Crystal & Symmetry & Theory & Shear modulus of elasticity [GPa] & Young's modulus (Y) [GPa] \\
\hline
scandium selenide (Sc$_5$Se$_8$) & C2/m & r²SCAN+rVV10 & 23 & 60 \\
lanthanum palladium germanide (LaPd$_2$Ge$_2$) & I4/mmm & r²SCAN & 43 & 114 \\
yttrium vanadium oxide (Y$_3$VO$_6$) & R-3 & r²SCAN+U & 26 & 73 \\
Hg2SiTe4 & I-4 & r²SCAN+rVV10 & 17 & 44 \\